Computed values

* Cs3Ga3Sb2AsH3 [R3]: WC computed electronic band gap 0.73 eV
* Cu-In compound Cu2In [Cmcm, #63]: HSE06 computed electronic band gap 0.00 eV